compound & system & theory & remark & quadrupole coupling C_Q of ⁶⁷Zn [MHz] & field-gradient asymmetry η \\
\hline
a-InGaZnO₄ cooled at a rate of 270 × 10¹² K/s & Zn atom (neighbours O at 1.86, 1.90 and 2.00 Å; nearest metal Ga at 3.03 Å; 2.63 Å from the defect) at interstitial H (charge +1; as a hydroxyl; nearest metals Zn at 2.4 Å, Zn at 2.6 Å, In at 2.7 Å, Ga at 3.0 Å and In at 3.0 Å) & r2SCAN & such values missed their lab check; a learned potential made the glass; includes a lasting rearrangement of the glass & 47.4 & 0.57 \\